- Ir7 Mn1 (space group No. 139), Mo substitutional on Mn (Mo(Mn)), 1 in 4: vdW-DF (remark: doubtful: it includes the strain energy of another functional's geometry) substitution energy E_sub -0.47 eV
- ordered NbAs₀.₅P₀.₅ (space group No. 5), Si substitutional on P (Si(P)) (site 2 of 2), 1 in 9: MACE-MPA-0+D3(BJ) (machine-learned potential) substitution energy E_sub 1.18 eV
- α-AgGaO₂ (space group No. 166), Sb substitutional on Ga (Sb(Ga)), 1 in 7: r2SCAN meta-GGA (remark: doubtful: two programs disagree under PBEsol) substitution energy E_sub 3.27 eV
- KNaNb2O6 (space group Pm), Li substituting for K, 1 in 4: DFT (PBEsol) substitution energy E_sub 0.26 eV
- V5S4 (space group I4/m), Br substituting for S, 1 in 12: DFT-LDA (remark: doubtful: it includes the strain energy of another functional's geometry) substitution energy E_sub 2.28 eV
- BaSi2 (space group R-3m), La substituting for Ba, 1 in 8: DFT (PBEsol) substitution energy E_sub -0.48 eV
- Au2 Pd9 Pt1 (space group No. 123), Cu substitutional on Pd (Cu(Pd)) (site 2 of 4), 1 in 18: r2SCAN meta-GGA substitution energy E_sub -0.19 eV
- ordered Ga₀.₈Al₀.₂P₀.₄As₀.₆ (space group No. 44), Bi substitutional on As (Bi(As)) (site 2 of 3), 1 in 15: HSE06 hybrid DFT (remark: doubtful: it includes the strain energy of another functional's geometry) substitution energy E_sub 1.58 eV
- Cd1 Cu2 Ge1 S3 Te1 (space group No. 8), Mn substitutional on Cu (Mn(Cu)), 1 in 8: HSE06 hybrid DFT (remark: doubtful: it includes the strain energy of another functional's geometry) substitution energy E_sub 0.11 eV
- Co2 Y1 Zr1 (space group No. 123), Hf substitutional on Zr (Hf(Zr)), 1 in 8: MACE-MPA-0 (machine-learned potential) substitution energy E_sub -0.20 eV
- Al8 Mn5 (space group No. 160), Co substitutional on Al (Co(Al)) (next to 8 Al and 4 Mn), 1 in 16: DFT (PBEsol) (remark: doubtful) substitution energy E_sub -0.35 eV
- Au1 Bi1 In4 Ni6 (space group No. 187), Pb substitutional on In (Pb(In)) (site 2 of 3), 1 in 12: DFT (PBEsol) substitution energy E_sub 0.41 eV